Calculated properties

crystal, functional, remark, result
homoepitaxial Cu adatom on Cu(100) under 3% biaxial tensile strain, transition-state theory on PBEsol with r²SCAN+rVV10's prefactor, not checked against measurements, adatom hop rate per path along the easy diffusion direction at 25 °C 7.2 s⁻¹; adatom hop rate per path along the easy diffusion direction at 100 °C 1600 s⁻¹; adatom hop rate per path along the easy diffusion direction at 250 °C 800000 s⁻¹; adatom hop rate per path along the easy diffusion direction at 400 °C 2.5e+07 s⁻¹
"Cu/Mo(110) (single adatom, 3% biaxial tensile strain)", transition-state theory on PBEsol with r²SCAN+rVV10's prefactor, not checked against measurements, adatom hop rate per path along the easy diffusion direction at 25 °C 1.3e+07 s⁻¹; adatom hop rate per path along the easy diffusion direction at 100 °C 1.3e+08 s⁻¹; adatom hop rate per path along the easy diffusion direction at 250 °C 1.7e+09 s⁻¹; adatom hop rate per path along the easy diffusion direction at 400 °C 7.1e+09 s⁻¹
isolated Cu adatom on a pseudomorphic Ir monolayer on Ru(0001), transition-state theory on r²SCAN+rVV10, not checked against measurements; the added element's arrangement is assumed, adatom hop rate per path along the easy diffusion direction at 25 °C 1.1e+10 s⁻¹; adatom hop rate per path along the easy diffusion direction at 100 °C 3.1e+10 s⁻¹
a single Ru adatom on two layers of pseudomorphic Ni on Co(0001), transition-state theory on RPBE, "not checked against measurements; the added element's arrangement is assumed; only a scale, as the barrier is under 3 kT", adatom hop rate per path along the easy diffusion direction at 100 °C 1.7e+11 s⁻¹; adatom hop rate per path along the easy diffusion direction at 250 °C 3.5e+11 s⁻¹; adatom hop rate per path along the easy diffusion direction at 400 °C 5.2e+11 s⁻¹